- ZrTiRh$_2$Sb$_2$ [Pm], Sb-121 Moessbauer spectrometry: r2SCAN average Mössbauer isomer shift (IS) referenced to InSb 2.53 mm/s
- Hf$_2$Cu$_2$Zn [P4/mbm]: r2SCAN unscreened intraband plasma energy 3.57 eV, smallest principal value of unscreened ħω_p 2.37 eV, lowest volume plasmon energy E$_p$ 15.68 eV, localized surface plasmon resonance quality factor −ε$_1$/ε$_2$ at 633 nm 0.10, solar absorptivity of the opaque material 43 %, visible light transmittance of a 10 nm film 25 %